Calculations on hexagonal Hf3Cu4Ge2 in P-62m with the Boltzmann equation for a metal (on r²SCAN's electron-phonon coupling, with PBEsol's spin-orbit correction) yield a mean free path of electrons at 300 K in r2SCAN, with any correction for spin-orbit coupling of 5.3 nm, a phonon-limited resistivity at 300 K in r2SCAN, with any correction for spin-orbit coupling of 63.31 μΩ cm, a resistivity at 300 K of a square wire 8 nm wide in r2SCAN, with any correction for spin-orbit coupling of 86.7 μΩ cm, a Drude lifetime of the electrons at 300 K in r2SCAN, with any correction for spin-orbit coupling of 13.7 fs, a ratio of the highest to the lowest resistivity by direction of 1.03 and a phonon-limited resistivity at 300 K along the best direction of 62.19 μΩ cm.
Calculations on tetragonal Ta4SiB in P4/mcc with the Boltzmann equation for a metal (on r²SCAN's electron-phonon coupling, with PBEsol's spin-orbit correction) yield a mean free path of electrons at 300 K in r2SCAN, with any correction for spin-orbit coupling of 7.0 nm, a phonon-limited resistivity at 300 K in r2SCAN, with any correction for spin-orbit coupling of 28.51 μΩ cm, a resistivity at 300 K of a square wire 8 nm wide in r2SCAN, with any correction for spin-orbit coupling of 25.7 μΩ cm, a Drude lifetime of the electrons at 300 K of 14.0 fs, a ratio of the highest to the lowest resistivity by direction in r2SCAN, with any correction for spin-orbit coupling of 2.43 and a phonon-limited resistivity at 300 K along the best direction in r2SCAN, with any correction for spin-orbit coupling of 17.34 μΩ cm.
With phonons alone in r²SCAN, at 300 K, we obtain for orthorhombic ZrMoGe in Pnma a mean free path of electrons at 300 K in r2SCAN, with any correction for spin-orbit coupling of 6.2 nm and a phonon-limited resistivity at 300 K of 39.59 μΩ cm.
Calculations on Nb4GaC2 in Cmcm with phonons alone in r²SCAN, at 300 K yield a mean free path of electrons at 300 K in r2SCAN, with any correction for spin-orbit coupling of 4.6 nm and a phonon-limited resistivity at 300 K of 44.76 μΩ cm.
Calculations on Y2ZrN3 in P-3m1 with phonons alone in r²SCAN, at 300 K yield a mean free path of electrons at 300 K in r2SCAN, with any correction for spin-orbit coupling of 8.9 nm and a phonon-limited resistivity at 300 K in r2SCAN, with any correction for spin-orbit coupling of 21.14 μΩ cm.
With phonons alone in r²SCAN, at 300 K, we obtain for CsNaCd2 in R3m a mean free path of electrons at 300 K in r2SCAN, with any correction for spin-orbit coupling of 5.7 nm and a phonon-limited resistivity at 300 K in r2SCAN, with any correction for spin-orbit coupling of 39.35 μΩ cm.
Calculations on monoclinic LaZnC in C2/m with phonons alone in r²SCAN, at 300 K yield a mean free path of electrons at 300 K in r2SCAN, with any correction for spin-orbit coupling of 2.3 nm and a phonon-limited resistivity at 300 K in r2SCAN, with any correction for spin-orbit coupling of 75.68 μΩ cm.
With phonons alone in r²SCAN, at 300 K, we obtain for SrPd5 in P6/mmm a mean free path of electrons at 300 K in r2SCAN, with any correction for spin-orbit coupling of 6.3 nm and a phonon-limited resistivity at 300 K in r2SCAN, with any correction for spin-orbit coupling of 20.59 μΩ cm.
With phonons alone in r²SCAN, at 300 K, we obtain for tetragonal NaBaNb2O6 in P4/mmm a mean free path of electrons at 300 K in r2SCAN, with any correction for spin-orbit coupling of 13.8 nm and a phonon-limited resistivity at 300 K in r2SCAN, with any correction for spin-orbit coupling of 16.42 μΩ cm.
With the Boltzmann equation for a metal (on r²SCAN's electron-phonon coupling, with PBEsol's spin-orbit correction), we obtain for Hf3AlC2 MAX phase in P6_3/mmc a mean free path of electrons at 300 K in r2SCAN, with any correction for spin-orbit coupling of 11.6 nm, a phonon-limited resistivity at 300 K in r2SCAN, with any correction for spin-orbit coupling of 21.60 μΩ cm, a resistivity at 300 K of a square wire 8 nm wide in r2SCAN, with any correction for spin-orbit coupling of 29.2 μΩ cm, a Drude lifetime of the electrons at 300 K of 17.89 fs, a ratio of the highest to the lowest resistivity by direction in r2SCAN, with any correction for spin-orbit coupling of 5.73 and a phonon-limited resistivity at 300 K along the best direction in r2SCAN, with any correction for spin-orbit coupling of 15.65 μΩ cm.
With phonons alone in r²SCAN, at 300 K, we obtain for rhombohedral Zr6AlO in R-3 a mean free path of electrons at 300 K in r2SCAN, with any correction for spin-orbit coupling of 1.9 nm and a phonon-limited resistivity at 300 K of 105.53 μΩ cm.
With phonons alone in r²SCAN, at 300 K, we obtain for hexagonal CaNi3Zn2 in P6/mmm a mean free path of electrons at 300 K in r2SCAN, with any correction for spin-orbit coupling of 10.5 nm and a phonon-limited resistivity at 300 K in r2SCAN, with any correction for spin-orbit coupling of 11.26 μΩ cm.
With phonons alone in r²SCAN, at 300 K, we obtain for tetragonal Zr4RhSi in P4/mcc a mean free path of electrons at 300 K in r2SCAN, with any correction for spin-orbit coupling of 2.2 nm and a phonon-limited resistivity at 300 K in r2SCAN, with any correction for spin-orbit coupling of 108.39 μΩ cm.
Calculations on tetragonal YZr4N4 in I4/m with phonons alone in r²SCAN, at 300 K yield a mean free path of electrons at 300 K in r2SCAN, with any correction for spin-orbit coupling of 5.8 nm and a phonon-limited resistivity at 300 K in r2SCAN, with any correction for spin-orbit coupling of 32.38 μΩ cm.
Calculations on SrPt3As in P4mm with the Boltzmann equation for a metal (on r²SCAN's electron-phonon coupling, with PBEsol's spin-orbit correction) yield a mean free path of electrons at 300 K in r2SCAN, with any correction for spin-orbit coupling of 4.0 nm, a phonon-limited resistivity at 300 K of 46.29 μΩ cm, a resistivity at 300 K of a square wire 8 nm wide in r2SCAN, with any correction for spin-orbit coupling of 39.4 μΩ cm, a Drude lifetime of the electrons at 300 K in r2SCAN, with any correction for spin-orbit coupling of 5.5 fs, a ratio of the highest to the lowest resistivity by direction in r2SCAN, with any correction for spin-orbit coupling of 1.98 and a phonon-limited resistivity at 300 K along the best direction in r2SCAN, with any correction for spin-orbit coupling of 31.04 μΩ cm.
Calculations on Ca3Ni3Al in Cmcm with phonons alone in r²SCAN, at 300 K yield a mean free path of electrons at 300 K in r2SCAN, with any correction for spin-orbit coupling of 9.4 nm and a phonon-limited resistivity at 300 K in r2SCAN, with any correction for spin-orbit coupling of 21.21 μΩ cm.